When Ca3Sn (Pm-3m) is calculated with PBEsol, the electronic DOS in a window of about ±0.2 eV centered on the Fermi energy is 0.631 states/eV per atom.

When rock-salt gallium mononitride is calculated with PBEsol on HSE06 bands + SOC, the direction-averaged μe at 300 K is 894.8 cm² V⁻¹ s⁻¹, the electron mobility along the stress direction at 300 K is 894.8 cm² V⁻¹ s⁻¹, the μn (⊥ stress, avg., 300 K) is 894.8 cm² V⁻¹ s⁻¹, the 300 K hole mobility μp, avg. over crystal directions is 81.45 cm² V⁻¹ s⁻¹, the hole mobility parallel to the applied stress at 300 K is 81.45 cm² V⁻¹ s⁻¹ and the average hole mobility perpendicular to the stress at 300 K is 81.45 cm² V⁻¹ s⁻¹. In experiments on GaN (2H, P63mc), the electron mobility is 900 cm²/(V s) (300 K, donor density 1e16 cm-3). In experiments on GaN (wurtzite, P63mc), the hole mobility is 30 cm²/(V s) (300 K).